formula	symmetry	functional	result
tetragonal La2MnO2Se2	P-4m2	r2SCAN meta-GGA	mean Bader basin volume (La) 19.8 Å³; mean Bader basin volume (Mn) 15.0 Å³; mean Bader basin volume (O) 13.2 Å³; mean Bader basin volume (Se) 34.2 Å³
triclinic ScMn11B	P1	r2SCAN meta-GGA	mean Bader basin volume (Sc) 11.8 Å³; mean Bader basin volume (Mn) 14.3 Å³; mean Bader basin volume (B) 13.1 Å³
cotunnite-type lead dibromide	Pnma	r2SCAN+rVV10	mean Bader basin volume (Pb) 24.8 Å³; mean Bader basin volume (Br) 32.9 Å³
monoclinic C10H13Cl3CoN4	Cc	r2SCAN+rVV10	mean Bader basin volume (Co) 12.2 Å³; mean Bader basin volume (C) 10.0 Å³; mean Bader basin volume (N) 14.6 Å³; mean Bader basin volume (H) 5.1 Å³; mean Bader basin volume (Cl) 32.9 Å³